DD-PBE0 on HSE06 geometries gives interstitial Re in diamond cubic Si [Fd-3m] (charge 0, spin 1/2, about D2 symmetry, nucleus: Si with 4 Si at 2.36 Å, 6.08 Å from the atom with the most spin, mean of 8 alike) (remark: sensitive to the k-mesh) a site spin magnetisation (Voronoi-cell integration) of 0.006 electrons. r²SCAN on HSE06 geometries gives Cu_Si in alpha-quartz SiO₂ [No. 154] (charge -1, spin 1, about C2 symmetry, nucleus: Si with 4 O at 1.59 to 1.63 Å, 3.11 Å from the atom with the most spin, mean of 2 alike) a site spin magnetisation (Voronoi-cell integration) of 0.008 electrons. HSE predicts that a nearest-neighbor v_C–v_Si pair in 3C-SiC (3C polytype, charge +1, spin 3/2, about C3v symmetry, nucleus: Si with 4 C at 1.88 to 1.89 Å, 4.61 Å from the atom with the most spin, mean of 3 alike) (remark: a state with opposed spins is lower; not HSE06's ground state) has a site spin magnetisation (Voronoi-cell integration) of 0.007 electrons, a s-orbital spin population in the atom's PAW sphere of 0.001 electrons, a p-orbital spin population in the atom's PAW sphere of 0.003 electrons and a d contribution to the site's PAW-sphere spin magnetisation of 0.001 electrons. HSE predicts that C_Si in beta-Si₃N₄ [No. 176] (charge +1, spin 1/2, about Cs symmetry, nucleus: Si with 4 N at 1.73 to 1.75 Å, 3.35 Å from the atom with the most spin, mean of 2 alike) has a site spin magnetisation (Voronoi-cell integration) of 0.000 electrons and a d contribution to the site's PAW-sphere spin magnetisation of 0.001 electrons. r²SCAN on HSE06 geometries predicts that Auᵢ in baddeleyite-type HfO₂ (charge +2, spin 1/2, about Ci symmetry, nucleus: Hf with 7 O at 2.04 to 2.22 Å, 2.99 Å from the atom with the most spin, mean of 2 alike) (remark: this charge is never the stable one) has a site spin magnetisation (Voronoi-cell integration) of -0.004 electrons. r²SCAN on HSE06 geometries predicts that a nearest-neighbor v_Ge–v_Si pair in zincblende SiGe (an ordered alloy, charge -1, spin 1/2, about C1 symmetry, nucleus: Si with 3 Ge at 2.40 to 2.51 Å, 5.75 Å from the atom with the most spin) (remark: the ground state is unsure; sensitive to the k-mesh) has a site spin magnetisation (Voronoi-cell integration) of -0.038 electrons.